Formula, Case, Theory, Surface energy [J/m2]
(101) MnP-type SnPd surface, Pd termination above SnPd, r2SCAN meta-GGA, 1.11